Simulation summary

CCSD(T)//ωB97X-D3(BJ) gives the gas-phase dipolar dissociation e⁻ + InF3(CO) → InF3⁻ + CO⁺ + e⁻ (remark: not checked against measurements) a thermochemical threshold energy at 0 K of 12.04 eV. r²SCAN-D4//ωB97X-D3(BJ) predicts that the gas-phase ion-pair formation e⁻ + Ru(O)H → RuH⁺ + O⁻ + e⁻ (remark: not checked against measurements; a ground state's spin is unsure) has a thermochemical threshold energy at 0 K of 12.19 eV. r²SCAN-D4//ωB97X-D3(BJ) predicts that the gas-phase EI fragmentation pathway ZnI2 + e⁻ → ZnI + I⁺ + 2e⁻ (remark: not checked against measurements) has a thermochemical threshold energy at 0 K of 13.56 eV. B2GP-PLYP-D3(BJ)//ωB97X-D3(BJ) predicts that gas-phase negative ion formation via e⁻ + SiH(OH)3 → Si(OH)3 + H⁻ (remark: not checked against measurements) has a thermochemical threshold energy at 0 K of 3.53 eV. ωB97M-V//ωB97X-D3(BJ) predicts that the electron-attachment-induced fragmentation of vapor-phase SiFBrI into SiFBr⁻ and neutral I (remark: not checked against measurements) has a thermochemical threshold energy at 0 K of 0.27 eV. PBE0-D3(BJ)//ωB97X-D3(BJ) predicts that the gas-phase dissociative ionization e⁻ + RuCp(SiH3)(CO)2 → RuCp(SiH3)(CO) + CO⁺ + 2 e⁻ (remark: not checked against measurements) has a thermochemical threshold energy at 0 K of 16.07 eV. ωB97M-V//ωB97X-D3(BJ) gives the gas-phase dissociative ionization e⁻ + Ta(NEt)I3 → Ta(NEt)I2⁺ + I + 2 e⁻ (remark: not checked against measurements) a thermochemical threshold energy at 0 K of 10.87 eV. PBE0-D3(BJ)//ωB97X-D3(BJ) predicts that the gas-phase ion-pair formation e⁻ + Al(iPr)Cl → AlCl⁻ + iPr⁺ + e⁻ (remark: not checked against measurements) has a thermochemical threshold energy at 0 K of 8.22 eV. r²SCAN-D4//ωB97X-D3(BJ) gives the gas-phase EI fragmentation pathway C2F5Cl + e⁻ → CF2ClCF2 + F⁺ + 2e⁻ (parent molecule: chloropentafluoroethane) a thermochemical threshold energy at 0 K of 22.66 eV. CCSD(T)//ωB97X-D3(BJ) predicts that the gas-phase dissociative ionization e⁻ + SiFClBr2 → SiFBr2 + Cl⁺ + 2 e⁻ (remark: not checked against measurements) has a thermochemical threshold energy at 0 K of 17.59 eV. CCSD(T)//ωB97X-D3(BJ) predicts that the gas-phase dissociative ionization e⁻ + Ni(CNMe) → Ni + CNMe⁺ + 2 e⁻ (CNMe: methyl isocyanide) (remark: not checked against measurements; some of this molecule's thresholds have a large triples correction) has a thermochemical threshold energy at 0 K of 13.25 eV. B2GP-PLYP-D3(BJ)//ωB97X-D3(BJ) gives the gas-phase dissociative electron attachment e⁻ + MoCl3(NCMe) → MoCl2(NCMe) + Cl⁻ (NCMe: acetonitrile) (remark: not checked against measurements) a thermochemical threshold energy at 0 K of -0.56 eV. B2GP-PLYP-D3(BJ)//ωB97X-D3(BJ) gives the gas-phase ion-pair formation e⁻ + SCl3 → SCl2⁺ + Cl⁻ + e⁻ (remark: not checked against measurements) a thermochemical threshold energy at 0 K of 6.57 eV. PBE0-D3(BJ)//ωB97X-D3(BJ) predicts that the gas-phase DEA pathway of GeH(CF3) with GeH⁻ as the ionic fragment and CF3 as the neutral fragment (remark: not checked against measurements) has a thermochemical threshold energy at 0 K of 1.33 eV. CCSD(T)//ωB97X-D3(BJ) predicts that ion-pair production in the gas phase (e + GeClBr2 → GeBr2⁺ + Cl⁻ + e) (remark: not checked against measurements) has a thermochemical threshold energy at 0 K of 8.12 eV. B2GP-PLYP-D3(BJ)//ωB97X-D3(BJ) gives the gas-phase dissociative electron attachment e⁻ + BMe3(NCMe) → BMe2(NCMe)⁻ + CH3 (NCMe: acetonitrile) (remark: not checked against measurements) a thermochemical threshold energy at 0 K of 1.88 eV. B2GP-PLYP-D3(BJ)//ωB97X-D3(BJ) predicts that the gas-phase dissociative ionization e⁻ + IrI(CO)2 → Ir(CO)2⁺ + I + 2 e⁻ (remark: not checked against measurements; a ground state's spin is unsure) has a thermochemical threshold energy at 0 K of 11.47 eV. ωB97M-V//ωB97X-D3(BJ) predicts that ion-pair production in the gas phase (e + ScHCl2 → ScCl2⁺ + H⁻ + e) (remark: not checked against measurements) has a thermochemical threshold energy at 0 K of 9.38 eV. B2GP-PLYP-D3(BJ)//ωB97X-D3(BJ) predicts that the gas-phase dissociative ionization e⁻ + GaH3(SMe2) → GaH2(SMe2)⁺ + H + 2 e⁻ (remark: not checked against measurements) has a thermochemical threshold energy at 0 K of 8.89 eV. B2GP-PLYP-D3(BJ)//ωB97X-D3(BJ) predicts that the gas-phase dissociative electron attachment e⁻ + acac → CH3CCHC(O)CH3 + O⁻ (parent molecule: the neutral radical of the acetylacetonato ligand) (remark: not checked against measurements) has a thermochemical threshold energy at 0 K of 3.95 eV. CCSD(T)//ωB97X-D3(BJ) gives the gas-phase ion-pair formation e⁻ + Zn(O2CH)2 → Zn(O2CH)⁺ + O2CH⁻ + e⁻ (remark: not checked against measurements) a thermochemical threshold energy at 0 K of 9.46 eV. r²SCAN-D4//ωB97X-D3(BJ) gives the gas-phase dissociative electron attachment e⁻ + CF3C≡CF → C3F3 + F⁻ (parent molecule: tetrafluoropropyne) (remark: not checked against measurements) a thermochemical threshold energy at 0 K of 1.31 eV. B2GP-PLYP-D3(BJ)//ωB97X-D3(BJ) predicts that the gas-phase dissociative ionization e⁻ + SiMe3(dmae) → SiMe2(dmae) + CH3⁺ + 2 e⁻ (dmae: 2-dimethylaminoethoxo) (remark: not checked against measurements) has a thermochemical threshold energy at 0 K of 13.62 eV. ωB97M-V//ωB97X-D3(BJ) predicts that the gas-phase ion-pair formation e⁻ + AsClBr → AsBr⁺ + Cl⁻ + e⁻ (remark: not checked against measurements) has a thermochemical threshold energy at 0 K of 8.26 eV.